When the gas-phase dissociative ionization e⁻ + ZrCp(NMe2)2 → ZrCp(NMe2)⁺ (rearranged) + NMe2 + 2 e⁻ is calculated with PBE0-D3(BJ)//ωB97X-D3(BJ) (remark: not checked against measurements), the thermochemical threshold energy at 0 K is 8.88 eV.
When Ruddlesden-Popper Sr2TiO4 with 1 K for Sr and 1 Ta for Ti in 4 formula units (lowest arrangement found, stress-free, space group Pmm2, the ideal Ruddlesden-Popper cell's axes a ≤ b) is calculated with PBEsol (remark: the same calculation in PBEsol on the r2SCAN+rVV10 structure missed its lab check), the optical permittivity along a is 4.89, the optical permittivity along b is 4.89 and the optical permittivity along c is 4.62.
We ran PBEsol on HSE06 geometries on the O-F pair (O$_\text{N}$–F$_\text{i}$) in wurtzite gallium(III) nitride (charge +1, spin 1/2, about C1 symmetry, nucleus: Ga with 4 N at 1.94 to 1.95 Å, 1.95 Å from the atom with the most spin) (remark: this charge is never the stable one) and found that its quadrupole coupling eQVzz/h of ⁶⁹Ga is 14.6 MHz and its net spin on the atom (in its Voronoi cell) is -0.005 electrons.
We ran r2SCAN-D4//PBE0-D3(BJ) on the gas-phase reaction RuCp(allyl)(CO) → Ru(allyl)(CO) + Cp (remark: not checked against measurements) and found that its bond dissociation enthalpy at 298 K is 410.5 kJ/mol.
When a Hg-on-Ga substitution in IGZO (No. 10) (chemically ordered cations, lowest-energy relaxed structure in each charge state) is calculated with HSE06 (remark: not checked against measurements), the relaxation volume (charge 0) is 11.4 Å³.
We ran optB86b-vdW on r2SCAN geometries on Rh diffusion via vacancies in copper dialuminide (No. 140) (substituting for Al, as a complex with a vacant Al site) (remark: not checked against measurements; a lower resting form in this method isn't counted; activation energies built on it missed their lab check) and found that its migration barrier (in all three dimensions) is 0.84 eV and its top of the highest hop in which the guest moves (above the lowest guest-vacancy pair) is 0.84 eV.
We ran HSE06 on r2SCAN geometries on interstitial C at the Frank partial of interstitial type in Si (Fd-3m) (Burgers vector 1/3⟨111⟩, line along ⟨110⟩, fault plane (111), core structure: 5/7 ring, with every atom fourfold, one defect per 15.4 Å of line) (remark: the same calculation in r2SCAN missed its lab check) and found that its binding energy to the dislocation (positive if they attract, charge 0) is 2.70 eV.
We ran HSE06 + Boltzmann transport with a constant mean free path on HfNiSi (No. 62) (at the r2SCAN equilibrium geometry, lattice constants ordered b < a < c) (remark: not checked against measurements; its Fermi surface is small, so slight doping could change this greatly) and found that its transverse orbital magnetoresistance Δρ/ρ (averaged over three axes, with field times mean free path at 100 T nm) is 4.8 %, its transverse orbital magnetoresistance Δρ/ρ (averaged over three axes, with field times mean free path at 1000 T nm) is 170 %, its longitudinal orbital magnetoresistance Δρ/ρ (averaged over three axes, with field times mean free path at 100 T nm) is 1.5 % and its longitudinal orbital magnetoresistance Δρ/ρ (averaged over three axes, with field times mean free path at 1000 T nm) is 18 %.
When gaseous FeH2(CO)4 (name: tetracarbonyldihydridoiron) is calculated with B2GP-PLYP-D3(BJ)//ωB97X-D3(BJ) (remark: not checked against measurements; a ground state's spin is unsure), the adiabatic ionization energy (the cation is rearranged) is 8.98 eV.
We ran harmonic transition-state theory on RPBE//rev-vdW-DF2 on the reaction cyclo[CCHCHCHCH]* → CHCHCHCHC* on Al/Rh-terminated RhAl(110) (remark: the saddle has no imaginary mode on a rigid slab) and found that its log10 of the forward rate constant in s⁻¹ (200 °C) is 0.9, its log10 of the forward rate constant in s⁻¹ (300 °C) is 3.0, its log10 of the forward rate constant in s⁻¹ (400 °C) is 4.5 and its log10 of the backward rate constant in s⁻¹ (300 °C) is 6.6.
We ran RPBE//rev-vdW-DF2 on HMe-amd adsorbed on Sc/Si-terminated ScSi(010) (axes c < a < b) (HMe-amd: N,N'-dimethylacetamidine) (remark: the same calculation in rev-vdW-DF2 missed its lab check; the program warned about an electronic state) and found that its adsorption energy (negative if bound) is -0.56 eV and its formation energy (against CH4(g), NH3(g) and H2(g)) is 4.76 eV.
When the exchange of a host Ca atom with a neighboring Ca vacancy in calcium monosilicide (No. 63) (jump vector (-0.5, -0.22, -0.5) in fractional coordinates, jump length 3.83 Å) is calculated with PBEsol + a wind-force scattering model (remark: the same calculation in r2SCAN missed its lab check; the calculated sign isn't robust), the electron-wind coefficient K, the wind's effective charge times the resistivity (negative if pushed along the electron flow) (current along the jump) is -3 μΩ cm.